First-principles data

According to r²SCAN, ZrSi<sub>2</sub> (Cmcm, orthorhombic) (C49, cell axes c < a < b, [001] tensile loading with transverse stresses relaxed to zero) (remark: not checked against measurements; approximate; only a few wavevectors were tested) has a σ<sub>true</sub> at first loss of stability (by phonon softening) of 17.0 GPa and a relative elongation ΔL/L<sub>0</sub> at the first loss of stability of 8.9 %.